r2SCAN+U+rVV10 run on K2NiF4-type NiLa2O4 finished: heat of formation = -3.04 eV per atom